r2SCAN gives HfNi12Ga3 in P4/mmm (remark: the magnetic order is undecided) a largest atomic moment of 0.38 μB, a magnetisation of 0.17 T, a size of the spin polarisation at Fermi level of 69 % and a lead of parallel spins over the best other order of 1 meV per magnetic atom.
r2SCAN+U predicts that CoF6KPd in P2/m has a largest atomic moment of 2.59 μB, a magnetisation of 0.00 T and a lead of parallel spins over the best other order of -65 meV per magnetic atom.
r2SCAN+rVV10 predicts that AgCl7Sn in C2/m has a largest atomic moment of 0.58 μB, a magnetisation of 0.00 T and a lead of parallel spins over the best other order of -9 meV per magnetic atom.
r2SCAN+rVV10 gives BrClOV in C2 a largest atomic moment of 0.71 μB, a magnetisation of 0.00 T and a lead of parallel spins over the best other order of -10 meV per magnetic atom.